Calculated properties

[DFT-PBEsol] tetragonal Zn-Pd-Cu compound ZnPdCu2 [P4/mmm] (remark: doubtful: the cell and its end members may not have kept one structure): E_mix (ref. PdCu and ZnCu, both Pm-3m) = -166.5 meV atom⁻¹
[PET-OMat-S (machine-learned potential)] cubic Zn-Pd-Cu compound Zn3PdCu4 [Im-3m] (remark: doubtful: the cell and its end members may not have kept one structure): E_mix (ref. PdCu and ZnCu, both Pm-3m) = -39.90 meV atom⁻¹